Calculated properties

InGaZnO<sub>4</sub> (R3m) with [Pb_Zn] = 7.7×10²⁰ cm⁻³ (6.25% of all Zn sites), crystal with Ga and Zn in separate layers, periodic array of neutral dopants, at the undoped r2SCAN lattice, site symmetry m by r2SCAN (remark: not checked against measurements) => mean nearest-neighbour distance of lead 2.295 Å, d$_{min}$(Pb–NN) 2.268 Å, length of the longest bond between lead and its nearest neighbours 2.305 Å, Pb displacement from the substitutional site 0.07 Å, ⟨d$_{NN}$⟩ of the replaced atom in the pure host 1.987 Å, mean stress-free linear lattice strain 0.385 %